crystal  space group  theory  electron effective mass m_n* (density of states) [m_0]  N_c at 300 K [per cm³]  energy separation to the next conduction band [eV]  effective mass of holes [m_0]  m_h* (DOS) [m_0]  effective density of states in the valence band at 300 K [per cm³]
C15H10F2N2O5  Pc, monoclinic  r²SCAN+rVV10  4.4  2.3e+20  0.00  14  8.0  5.6e+20